Computed values

## monoclinic ZrO2 in P21/c, chromium substitutional on zirconium (Cr_Zr), net charge +2 e
r2SCAN meta-GGA results
remark: such values missed their lab check, which had only other elements; metastable, as the same atoms form a lower defect; the ground state's spin is unsure
Zr 3d binding energy shift relative to defect-free bulk in the initial-state approximation (single atom 4.2 Å from the defect centre): 0.27 eV

## zircon (ZrSiO4), pair made of interstitial hydrogen and the silicon vacancy (H_i–V_Si), net charge -3 e
r2SCAN meta-GGA results
remark: such values missed their lab check, which had only other elements
Zr 3d binding energy shift relative to defect-free bulk in the initial-state approximation (single atom 2.7 Å from the defect centre): -1.31 eV
Zr 3d binding energy shift relative to defect-free bulk in the initial-state approximation (single atom 2.9 Å from the defect centre): -1.53 eV
Zr 3d binding energy shift relative to defect-free bulk in the initial-state approximation (single atom 3.2 Å from the defect centre): -0.90 eV
initial-state EB(defective) − EB(pristine) for Zr 3d, averaged over 2 atoms 3.6 Å from the defect center: -1.54 eV
Zr 3d binding energy shift relative to defect-free bulk in the initial-state approximation (single atom 3.8 Å from the defect centre): -1.48 eV

## HfZrO4 in Pc, La on Hf's site next to Ti on Hf's site, polar orthorhombic phase, Hf and Zr in alternate (001) planes, charge -1
r2SCAN meta-GGA results
remark: such values missed their lab check, which had only other elements
Zr 3d binding energy shift relative to defect-free bulk in the initial-state approximation (single atom 3.4 Å from the defect centre): -0.47 eV